VTiHf₂N₄ (Cmmm) (biaxial ε_∥ = -1%, (001) plane) was studied in LDA, where its net moment equals 0.08 μB/atom. Within PET-OMat-S (machine-learned potential), PbSi₄C₅ (R3m) (biaxial ε_∥ = -1.2%, (0001) plane) is found to have a lowest optical phonon at the zone centre (negative if imaginary) of 68.82 cm⁻¹. Within GLLB-SC, CaTiO3 (P4mm) is found to have a theoretical smallest direct gap of 4.935 eV. In the lab, CaTiO3 (orthorhombic perovskite, Pnma) shows a smallest direct gap of 3.5 eV (Gamma-Gamma, approximate). Within PBEsol, VHfS₄ (Pc) is found to have a density of states within about 0.4 eV of the Fermi level of 0.355 states/eV per atom, a spin polarisation near the Fermi level of 79.48 % and a largest spin moment on one atom of 1.096 μB.